Simulation summary

Formula & Space group & System & Method & Remark & Result \\
\hline
rhombohedral C2NbTa & R-3m & dilute solid solution of gold & DFT-r2SCAN & - & enthalpy of solution of Au 4.49 eV; heat of solution of gold at its solubility limit 4.49 eV; ΔV_rel(Au) 16.1 Å³ \\
tetragonal CuMg24Ni7O32 & P4/mmm & - & r2SCAN+U & - & cell volume per atom 9.2 Å^3/atom \\
Cs3Hg2MnCl9 & P-3m1 & (10-10) surface & HSE06, as a correction to r2SCAN+rVV10 & - & ionisation potential at the HSE06 level 6.37 eV; depth of the HSE06 conduction band edge below the vacuum level at the most stable surface 5.29 eV \\
B16TeSe15 & Cm & - & r2SCAN+D4 & - & cell volume per atom 16.7 Å^3/atom \\
tetragonal AlCu3(110) slab & P4/nmm & - & DFT-r2SCAN & - & electron work function 4.67 eV \\
tetragonal GeMn7 & I4mm & - & DFT-r2SCAN & - & enthalpy of formation -0.02 eV atom⁻¹ \\
tetragonal Ag4BaGa2(310) slab & I4/mmm & - & DFT-r2SCAN & - & E_surf 0.51 J m⁻² \\
hexagonal N3Ti4Zn & P6_3/mmc & O interstitial (O_i) & DFT-r2SCAN & with the framework broken & binding energy of an extra oxygen atom to the host lattice 3.69 eV \\
trigonal AlGeSe3 & P-31m & - & r2SCAN+D4 & - & shear modulus 18 GPa; elastic modulus 46 GPa \\
Ba2Nd2Fe4O11 & Cmmm & (110) surface & DFT-r2SCAN & - & E_surf 1.08 J m⁻² \\
YMn8Fe4 & Cm & (20-1) surface & DFT-r2SCAN & - & E_surf 1.81 J m⁻² \\
Cs16BrF15 & Fm-3m & (110) surface & DFT-r2SCAN & perhaps lowered by a distortion & E_surf 0.13 J m⁻² \\